reactant complex of the gas-phase reaction Si(CH3)3(NHSi(CH3)3) + Si(OH)(OSiH3)3 → Si(OH)(CH3)3 + Si(CH3)3(NHSi(OSiH3)3), singlet; second reactant: a molecular model of a lone silanol; surface modeled: silica by ωB97M-V//ωB97X-D3(BJ) (remark: not checked against measurements) -> enthalpy at 298 K with respect to the infinitely separated reactants -42.6 kJ mol⁻¹
polar orthorhombic (Pca21) Hf0.5Zr0.5O2 with Gd on 6.25% of the cation sites and compensating vacancies on 1.56% of the O sites, (111) film at +1% biaxial strain, one quasi-random Hf15Zr15Gd2O63 cell, uniform polarization reversal through the tetragonal structure by LDA (remark: the same calculation in r2SCAN+rVV10 missed its lab check; the tetragonal structure is distorted; real films switch at far lower fields) -> forward-switching intrinsic Ec, from the steepest gradient of the energy–polarization path 10.0 MV/cm, Ec,int from the path's maximum slope, backward direction 7.8 MV/cm
H2O2-induced oxidation in water of the Ge–Si linkage in a GeH(SiH3)2–SiH3 cluster representing SiGe, one-step oxidation, [etchant] = 1 M, 3 extra explicit H2O by LC-ωPBE-D3(BJ)/SMD//B3LYP-D4 (remark: this method missed its lab check; ωB97M-V's barriers for Ge and SiGe are far above those from measured etch rates) -> ΔG‡(25 °C, largest rise from reactants or any earlier minimum) 148.4 kJ mol⁻¹, log10 k (Eyring, per bond, k in s⁻¹, 25 °C, 1 M etchant) -13.2
fcc Al grain boundary (Σ13, symmetric tilt, rotation axis [001], GB plane (320)) by RPBE (remark: not checked against measurements) -> W_sep (work of separation) 1.42 J m-2
unimolecular decomposition of MoBr3(g) to MoBr2(g) and Br(g) by CCSD(T)//ωB97X-D3(BJ) (remark: not checked against measurements) -> 0 K bond dissociation energy 3.28 eV
gaseous In(NEtMe)2⁻, singlet, anion of: bis(ethylmethylamido)indium by ωB97X-D3(BJ) -> Hirshfeld charge on In 0.01 e, Hirshfeld charge on each ethylmethylamido ligand -0.51 e
electron-induced dipolar dissociation of gaseous SeCl(SH) into Cl⁻ and Se(SH)⁺ by r2SCAN-D4//ωB97X-D3(BJ) (remark: not checked against measurements; a ground state's spin is unsure) -> 0 K thermochemical threshold energy 7.87 eV
monoclinic HfO2 (P2_1/c, #14), N substituting for O, q = +2, S = 1/2, 3-fold coordinated O site with a mean Hf–O distance of 2.08 Å, approximate C1 symmetry by DD-PBE0 on HSE06 geometries -> integrated spin density summed over all Hf sites 0.01 electrons, integrated spin density summed over all N sites 0.78 electrons, integrated spin density summed over all O sites 0.21 electrons
amorphous In-Ga-Zn oxide (In:Ga:Zn = 5:1:3), O atom (bonded to 2 In and 2 Zn at 1.96 to 2.18 Å), defect-free, quenched sample 2 by r²SCAN (remark: such values missed their lab check; a learned potential made the glass; the sign means little, as η is near 1) -> nuclear quadrupole coupling constant C_Q of ¹⁷O 1.83 MHz, asymmetry parameter of the nuclear quadrupole interaction 0.90
amorphous Si3N4 with 4.3×10¹⁴ cm⁻² NH2 and 4.3×10¹⁴ cm⁻² NH, Mo(CO)6 adsorbed on a full inhibitor layer of butanoic acid (bound by nPrCOOH + NH2* → C4H7O2* + NH3; 4.3 per nm²), lateral cell area: 1.16 nm² by r2SCAN+rVV10 (remark: not checked against measurements; one patch of a glass that a learned potential made; the slab has a lower form) -> non-dissociative adsorption energy (negative if bound) -0.51 eV
a-InGaO (In:Ga = 1:2), O atom (bonded to 1 In and 2 Ga; 3.09 Å from the defect) at an O vacancy (charge 0; the missing O was bonded to 2 In and 2 Ga; nearest metals Ga at 1.5 Å, In at 1.9 Å, In at 2.3 Å, Ga at 2.5 Å and Ga at 3.4 Å) by r²SCAN (remark: such values missed their lab check; a learned potential made the glass) -> nuclear quadrupole coupling constant C_Q of ¹⁷O 4.59 MHz, asymmetry parameter of the nuclear quadrupole interaction 0.31
amorphous phase of In-Ga-Zn-O with 2:2:1 cation stoichiometry, Zn atom (bonded to 4 O; 3.75 Å from the defect) at interstitial H (charge -1; as H on metal; nearest metals Ga at 1.7 Å, Zn at 1.7 Å, In at 3.0 Å, Ga at 3.0 Å and In at 3.2 Å) by r²SCAN (remark: not checked against measurements; a learned potential made the glass; usually not the lowest form at this charge; includes a lasting rearrangement of the glass; without the cell's charged background, about 0.2 eV higher per unit of positive charge; with the core hole its sign may differ) -> initial-state contribution to the Zn 1s binding energy shift from the average over Zn atoms in the defect-free film -0.11 eV, initial-state ΔBE(Zn 1s) vs. the same atom without the defect 0.25 eV
atomic S adsorbed on amorphous SiO2 with 4.1 OH per nm², coverage 0.69 per nm² by ωB97M-V//r2SCAN+rVV10 (remark: the same calculation in r2SCAN+rVV10 missed its lab check; one small patch, and a learned potential made the glass; the surface is metastable, as it has a lower form; a bond of the surface opens) -> ΔE_ads (negative means binding) -1.53 eV
O-terminated TiN(111) with 1 ML O on the sites of the next N layer and H on 1/3 of the O atoms, reaction O-H* + AlMe2(OiPr) → O-AlMe(OiPr)* + CH4 (AlMe2(OiPr) = isopropoxodimethylaluminium), lateral cell area: 0.93 nm² by optB88-vdW//r2SCAN+rVV10 (remark: not checked against measurements) -> overall reaction energy, separated reactants to separated products -2.97 eV
Ru (P63/mmc), Ti on Ru's site at the top of the slip by 1/3[1-100] on (0001) by RPBE on r2SCAN geometries (remark: not checked against measurements) -> segregation energy at the site closest to the fault plane (negative = bound) -0.333 eV
the gas-phase dissociation Si(CF3)3⁻ → Si(CF3)2 + CF3⁻ by ωB97M-V//ωB97X-D3(BJ) (remark: not checked against measurements) -> dissociation energy (T = 0 K) 4.10 eV
Pd single atom on free-standing 1H-phase MoS2 monolayer with one Re dopant occupying one Mo site by rev-vdW-DF2 on r2SCAN+rVV10 geometries (remark: not checked against measurements) -> barrier to cross the sheet from its landing position 4.63 eV
interstitial H near the interface of SiO2 on Si(111), 5.3 Å into the amorphous SiO2 from interface 2, bonded to 1 O at charge +1, bonded to 1 Si at charge -1, Fermi level at the VBM of Si, against H2 molecules by r²SCAN (remark: one site in one model; not checked against measurements) -> defect formation energy E_f for q = +1 1.22 eV, defect formation energy E_f for q = 0 2.31 eV, defect formation energy E_f for q = -1 2.71 eV
a-InGaZnO4 model prepared by cooling at 270 K/ps, O atom (bonded to 1 In and 2 Ga; 2.32 Å from the defect) at an O vacancy holding one H (charge +1; as H on metal; the missing O was bonded to 1 In, 1 Ga and 2 Zn; nearest metals Ga at 1.9 Å, Zn at 2.0 Å, In at 2.1 Å, Zn at 2.6 Å and Ga at 3.5 Å) by r²SCAN (remark: such values missed their lab check; a learned potential made the glass) -> nuclear quadrupole coupling constant C_Q of ¹⁷O 5.59 MHz, asymmetry parameter of the nuclear quadrupole interaction 0.64
La3Pd4Si4 (Immm), r2SCAN structure, axes a < b < c by HSE06 + Boltzmann transport with a constant mean free path (remark: the same calculation in r2SCAN missed its lab check; so anisotropic that a polycrystal's value can lie far from the mean) -> apparent charge-carrier density from the modulus of the mean Hall constant at 295 K 4.78 ×10²² cm⁻³, μ_Hall/ℓ (T = 295 K, MFP ℓ in nm) 0.769 cm² V⁻¹ s⁻¹
amorphous quaternary In-Ga-Sn-O oxide, In:Ga:Sn = 1:1:1 by atom count by HSE06 (remark: a learned potential made the glass; not checked against measurements) -> In-projected weight of the highest occupied molecular orbital (HOMO) 2 %, Ga-projected weight of the highest occupied molecular orbital (HOMO) 1 %, Sn-projected weight of the highest occupied molecular orbital (HOMO) 1 %, O-projected weight of the highest occupied molecular orbital (HOMO) 95 %
the reaction Ta(cyclo[CCHCHCHCH])(CO)4* → Ta(CO)4* + cyclo[CCHCHCHCH]* on Si-terminated TaSi2(10-12) by RPBE//rev-vdW-DF2 (remark: the surface itself rearranges; the barrier may be far too high, as the path may not begin at the reactant's lowest pose) -> activation energy (Ea) relative to the adsorbed reactant state 0.30 eV
H-saturated Si(100)-2×1 (two H per dimer, one on each Si), band of the twist of CH2 bonded to C and Si (mixed with the rock of CH3 bonded to C; the lower in wavenumber of 2 such; one mode per cell) at the reacting site after the step Si-H* + Si(nPr)(OMe)3 → Si-Si(nPr)(OMe)2* + MeOH, lateral cell size 1.2 nm² by r2SCAN+rVV10 (remark: not checked against measurements; this method's intensities are noisy on Si and Ge, and weak ones by twofold or more; the product may have lower forms) -> IIR per cell (E ⊥ surface) 5.2 km/mol
Mo3Al (Pm-3n), Al on Mo's site paired with one Mo vacancy by RPBE (remark: not checked against measurements) -> pairing energy (Mo vacancy and Al on Mo's site, positive if bound) 0.65 eV
the gas-phase dissociative electron attachment e⁻ + EtCOOH → CH3CH2CO + OH⁻, parent molecule: propionic acid by ωB97M-V//ωB97X-D3(BJ) (remark: not checked against measurements) -> 0 K thermochemical threshold energy 2.96 eV
V_O in an Mo(110)/a-Al2O3/Mo(110) stack with 6.2 extra O atoms per nm², within the amorphous Al2O3 layer, d = 3.9 Å from the electrode's outermost plane, interface 2, 3 Al neighbours, 8.9×10¹³ cm^-2 by r²SCAN (remark: one site in one model; includes a wider rearrangement of the stack; only its sign was checked against measurements) -> electron Schottky barrier shift (positive if the effective work function rises) -0.47 eV
SiGe (F-43m) with 6.25% of the Si atoms replaced by N (1.5×10²¹ cm⁻³), atomically ordered alloy, neutral dopants on a regular lattice, r2SCAN cell of the dopant-free crystal, SOC off by HSE06 on r2SCAN geometries (remark: not checked against measurements; its carriers are neither clearly free nor bound; the conduction band edge is ill-defined) -> energy shift of the lowest minority-spin split CBM level relative to the undoped host -0.339 eV, minority-spin CB edge spectral weight in the lowest split component 28 %, shift of the second-lowest minority-spin CBM-derived level upon doping 0.178 eV, spectral weight of the second-lowest minority-spin level derived from the conduction-band edge 68 %
free-standing HfO2 slab (parent phase: polar orthorhombic Pca21, orientation: (001), cation layers: 6), polar axis c, 1×2 cell, with 2 × (OH⁻ added on the positive face and H⁺ added on the negative face), doped with 1 Y for Hf and 1 interstitial H per 52 Å² cell, dopants in the outermost cation layer at the polarization's negative face by LDA on r2SCAN+rVV10 geometries (remark: not checked against measurements; sensitive to the arrangement of H) -> Δ[E_vac(+P face) − E_vac(−P face)] on doping 0.16 eV
gaseous Hf(NMe2)2(OH)⁻, singlet, anion of: bis(dimethylamido)(hydroxo)hafnium by ωB97X-D3(BJ) -> Hirshfeld charge on Hf 0.11 e, Hirshfeld charge on each NMe2 ligand -0.37 e, q_Hirshfeld(OH) -0.38 e
H-terminated Si0.5Ge0.5(100)-(2×1) (one H per dimer atom), Si2H6 adsorbed, lateral cell area: 1.22 nm² by r2SCAN+rVV10 (remark: not checked against measurements; one random arrangement of the alloy) -> non-dissociative adsorption energy (negative if bound) -0.36 eV
tetragonal ZrSiO4 (I4_1/amd, #141), Ar interstitial, Δμi = 0 for all elements, relative to the elemental phases by r2SCAN with HSE06 band edges (remark: a lower state may be missing; not checked against measurements) -> energy of defect formation with the Fermi level at the gap centre 7.51 eV, energetically most favorable charge state, Fermi level halfway between VBM and CBM 0.00 e
CH3NH adsorbed on Al-terminated θ-CuAl2(001) by r2SCAN+rVV10//rev-vdW-DF2 (remark: the same calculation in rev-vdW-DF2 missed its lab check) -> energy of formation from CH4(g), NH3(g) and H2(g) -0.38 eV